compound, theory, remark, ΔE_rxn (species adsorbed separately) [eV]
the reaction BHOCH(CH2N(CH3)2)(CH3)* → BOCH(CH2N(CH3)2)(CH3)* + H* on Cu(111), rev-vdW-DF2, not checked against measurements, 0.04